Computed values

When Ba4PtAg2 (C2/m) is calculated with r²SCAN, the N(EF) with SOC is 0.58 per eV per atom. When CaLaCuSe3 (Cmcm) is calculated with HSE06, the theoretical smallest direct band-gap energy Eg,dir is 2.17 eV and the theoretical Eg (with SOC) is 1.83 eV. When C10H10N4O2 (C2/c) is calculated with HSE06, the theoretical VBM–CBM gap is 3.8 eV. We ran r²SCAN on the 119Sn Mössbauer spectrum of Ti6VSn (Amm2) and found that its tin isomer shift referenced to SnO2 or CaSnO3 is 1.52 mm/s, its ΔEQ(Sn) is -0.22 mm/s, its Sn-site Vzz is 2.69 ×10²¹ V/m² and its ηQ(Sn) is 0.22.